DFT results

Calculations on GaAlNP [R3m] with r2SCAN (remark: without LO-TO splitting) yield a highest phonon wavenumber at q = 0 (without LO–TO splitting) of 687 cm^-1.

With MACE-MPA-0 (machine-learned potential), we obtain for CdIn2SnO6 [P-6m2] (remark: without LO-TO splitting) a highest phonon wavenumber at q = 0 (without LO–TO splitting) of 600 cm^-1.

Calculations on ordered YSc0.5In0.5N2 [Cm] (+2% biaxial strain parallel to (001)) with r2SCAN (remark: without LO-TO splitting) yield a highest phonon wavenumber at q = 0 (without LO–TO splitting) of 598 cm^-1.

Calculations on ordered In0.5Ga0.5Sb [P3m1] (-2% biaxial strain parallel to (0001)) with PBEsol (remark: without LO-TO splitting) yield a highest phonon wavenumber at q = 0 (without LO–TO splitting) of 210 cm^-1.

With GFN1-xTB (tight binding), we obtain for B3P2As [Imm2] (remark: without LO-TO splitting) a highest phonon wavenumber at q = 0 (without LO–TO splitting) of 762 cm^-1.

With PET-OMat-S (machine-learned potential), we obtain for NbVSi2 [Cmmm] (remark: without LO-TO splitting) a highest phonon wavenumber at q = 0 (without LO–TO splitting) of 399 cm^-1.

Calculations on SrCaVO4 [I4mm] with MACE-MPA-0 (machine-learned potential) (remark: without LO-TO splitting) yield a highest phonon wavenumber at q = 0 (without LO–TO splitting) of 529 cm^-1.

Calculations on ordered Ta0.5Nb0.5P [P-6m2] with PBE (remark: without LO-TO splitting) yield a highest phonon wavenumber at q = 0 (without LO–TO splitting) of 393 cm^-1.

With PET-OMat-S (machine-learned potential), we obtain for Ca2MgHgN2I2 [Cmm2] (remark: without LO-TO splitting) a highest phonon wavenumber at q = 0 (without LO–TO splitting) of 529 cm^-1.

With MACE-MPA-0 (machine-learned potential), we obtain for LiOsCa2O6 [Fm-3m] (remark: without LO-TO splitting) a highest phonon wavenumber at q = 0 (without LO–TO splitting) of 807 cm^-1.

Calculations on RbCdBr3 [Pm-3m] with LDA (remark: without LO-TO splitting) yield a highest phonon wavenumber at q = 0 (without LO–TO splitting) of 176 cm^-1.

With PBE, we obtain for sulvanite Cu3NbSe4 [P-43m] (remark: without LO-TO splitting) a highest phonon wavenumber at q = 0 (without LO–TO splitting) of 305 cm^-1.

Calculations on ZrGeSi2O8 [Pm] with rigid-ion Morse (force field) (remark: without LO-TO splitting) yield a highest phonon wavenumber at q = 0 (without LO–TO splitting) of 990 cm^-1.

With PBE, we obtain for a sheet of ordered W0.5Mo0.5Se2 (+1% in-plane biaxial strain) (remark: without LO-TO splitting) a highest phonon wavenumber at q = 0 (without LO–TO splitting) of 329 cm^-1.

Calculations on BaMgVO4 [I4mm] with CHGNet 0.3.0 (machine-learned potential) (remark: without LO-TO splitting) yield a highest phonon wavenumber at q = 0 (without LO–TO splitting) of 557 cm^-1.

Calculations on a sheet of WSeTe (+3% in-plane biaxial strain) with PBE (remark: without LO-TO splitting) yield a highest phonon wavenumber at q = 0 (without LO–TO splitting) of 264 cm^-1.

With SevenNet-l3i5 (machine-learned potential), we obtain for Nb2AlCN2 [I4mm] (remark: without LO-TO splitting) a highest phonon wavenumber at q = 0 (without LO–TO splitting) of 650 cm^-1.

Calculations on LiH2OCl [Cmcm] with PET-OMat-S (machine-learned potential) (remark: without LO-TO splitting) yield a highest phonon wavenumber at q = 0 (without LO–TO splitting) of 3399 cm^-1.

With SevenNet-0+D3(BJ) (machine-learned potential), we obtain for HfSnPtSe6 [P3m1] (remark: without LO-TO splitting) a highest phonon wavenumber at q = 0 (without LO–TO splitting) of 208 cm^-1.

With Stillinger-Weber (force field), we obtain for a sheet of ordered W0.5Mo0.5S2 (+1% in-plane biaxial strain) (remark: without LO-TO splitting) a highest phonon wavenumber at q = 0 (without LO–TO splitting) of 498 cm^-1.

With CHGNet 0.3.0 (machine-learned potential), we obtain for LaNi2 [P6/mmm] (remark: without LO-TO splitting) a highest phonon wavenumber at q = 0 (without LO–TO splitting) of 194 cm^-1.

With SevenNet-0 (machine-learned potential), we obtain for Mg5Sn2O7 [C2/m] (remark: without LO-TO splitting) a highest phonon wavenumber at q = 0 (without LO–TO splitting) of 524 cm^-1.

Calculations on TiTaC2 [Pmmn] (+1.5% shear strain between [001] and [100]) with r2SCAN (remark: without LO-TO splitting) yield a highest phonon wavenumber at q = 0 (without LO–TO splitting) of 680 cm^-1.

Calculations on NiRhCuAl [F-43m] with MACE-MPA-0 (machine-learned potential) (remark: without LO-TO splitting) yield a highest phonon wavenumber at q = 0 (without LO–TO splitting) of 270 cm^-1.

Calculations on MgAg [P3m1] with SevenNet-0 (machine-learned potential) (remark: without LO-TO splitting) yield a highest phonon wavenumber at q = 0 (without LO–TO splitting) of 253 cm^-1.

With SevenNet-0 (machine-learned potential), we obtain for hcp Cu [P63/mmc] (remark: without LO-TO splitting) a highest phonon wavenumber at q = 0 (without LO–TO splitting) of 237 cm^-1.

Calculations on WMoO6 [P4/n] with SevenNet-l3i5 (machine-learned potential) (remark: without LO-TO splitting) yield a highest phonon wavenumber at q = 0 (without LO–TO splitting) of 975 cm^-1.

Calculations on Sc6Al2CN [Fm-3m] with PBE (remark: without LO-TO splitting) yield a highest phonon wavenumber at q = 0 (without LO–TO splitting) of 527 cm^-1.

With PBE, we obtain for ordered Hf0.25Ti0.25Zr0.5O2 [I-42m] (+1.5% biaxial strain parallel to (110)) (remark: without LO-TO splitting) a highest phonon wavenumber at q = 0 (without LO–TO splitting) of 727 cm^-1.

Calculations on LaZn [Pm-3m] with PBEsol (remark: without LO-TO splitting) yield a highest phonon wavenumber at q = 0 (without LO–TO splitting) of 124 cm^-1.

Calculations on Y2NAs [P3m1] with PET-OMat-S (machine-learned potential) (remark: without LO-TO splitting) yield a highest phonon wavenumber at q = 0 (without LO–TO splitting) of 478 cm^-1.

With PET-OMAD-S (machine-learned potential), we obtain for hexagonal K3Sb (at 1.5 gigapascals) (remark: without LO-TO splitting) a highest phonon wavenumber at q = 0 (without LO–TO splitting) of 151 cm^-1.